Simulation summary

compound & symmetry & case & theory & calculated band gap [eV] \\
\hline
AgO$_6$V$_2$(1 0 0) slab & P$\bar{1}$ & 3.5 Å film & HSE & 1.4 \\